Calculations on CuZnSe2 [Pmc21, No. 26] (on the lattice of CuZnS2) with DFT (PBE) yield a mean nearest-neighbor separation of 2.291 angstrom and a mean distance between the selenium site and the 4 closest atoms of 2.314 angstrom. With DFT (PBE), we obtain for MnP-type nickel germanide (-3% biaxial strain in the (010) plane, other dimensions held) a mean nearest-neighbor separation of 2.319 angstrom, a minimum distance from Ni to its nearest neighbors of 2.319 angstrom and a longest Ni bond length in the first coordination shell of 2.748 angstrom.